Calculated properties

| Formula | Space group | Case | Method | DD-RSH-CAM formation energy of H_i⁺ at the VBM referenced to H2 gas [eV] |
|---|---|---|---|---|
| N2S3O5 | P21/c | interstitial hydrogen (H_i) | the study of a defect in DD-RSH-CAM (in r²SCAN+rVV10's lattice) | -3.31 |
| barium indium oxide (BaIn2O4) | P21/c | interstitial hydrogen (H_i) | the study of a defect in DD-RSH-CAM (with r²SCAN's lattice and size correction) | -2.82 |
| β-SbBr3 | - | interstitial hydrogen (H_i) | the study of a defect in DD-RSH-CAM (with r²SCAN+rVV10's lattice and size correction) | -0.60 |
| orthorhombic TiCaO3 | - | interstitial hydrogen (H_i) | the study of a defect in DD-RSH-CAM (with r²SCAN's lattice and size correction) | -2.53 |